Computed values

a-InGaO (In:Ga = 1:5), Ga atom (bonded to 4 O at 1.83 to 1.89 Å), quenched, defect-free, sample ID 8 by LAK on r²SCAN geometries (remark: such values missed their lab check; a learned potential made the glass) → C_Q(⁷¹Ga) 29.2 MHz
amorphous Ga-Zn oxide (Ga:Zn = 2:1), Ga atom (bonded to 4 O; 3.23 Å from the defect) at interstitial H (charge -1; as H on metal; nearest metals Ga at 1.6 Å, Ga at 2.5 Å, Zn at 2.6 Å, Ga at 2.9 Å and Ga at 3.1 Å) by r²SCAN (remark: such values missed their lab check; a learned potential made the glass; usually not the lowest form at this charge) → C_Q(⁷¹Ga) 10.7 MHz, η (EFG) 0.59
a-GaZnO (Ga:Zn = 5:1), Ga atom (bonded to 4 O; 3.11 Å from the defect) at interstitial H (charge -1; as H on metal; nearest metals Ga at 1.6 Å, Ga at 1.7 Å, Ga at 2.8 Å, Ga at 3.0 Å and Ga at 3.1 Å) by r²SCAN (remark: such values missed their lab check; a learned potential made the glass; usually not the lowest form at this charge) → C_Q(⁷¹Ga) 22.5 MHz, η (EFG) 0.13
Ga₂O₃ in the amorphous state, Ga atom (with a share of the trapped electrons; neighbours O at 1.88, 1.90, 2.06 and 2.08 Å; nearest metal Ga at 2.41 Å; 3.46 Å from the defect) at interstitial H (charge -1; as a hydroxyl; nearest metals Ga at 2.4 Å, Ga at 2.6 Å, Ga at 2.6 Å, Ga at 2.7 Å and Ga at 2.8 Å) by r²SCAN (remark: such values missed their lab check; a learned potential made the glass; metals trap two of the electrons; includes a lasting rearrangement of the glass) → C_Q(⁷¹Ga) -24.9 MHz, η (EFG) 0.60